When the band of the Si-O stretch of OH bonded to In and Si (one mode per cell) at the reacting site after the step O-SiMe3* + InMe3 → O-InMe2* + SiMe4 (earlier: SiMe3(NMe2) binds at O-H and loses NMe2 as HNMe2) on alpha-cristobalite SiO2 (101) surface carrying 4.9 × 10¹⁴ single silanols/cm² (computational cell 1.6 nm² in area) is calculated with DFT (PBEsol) (remark: not checked against measurements; another conformer than in r2SCAN+rVV10; the product may have lower forms), the out-of-plane IR intensity per cell is 56 km/mol.